First-principles data

crystal, space group, system, method, calculated direct band gap [eV]
(110) ordered Mg0.5Zn0.5S surface, "I-42d, #122", film thickness 9.8 Å, r²SCAN+D4, 3.492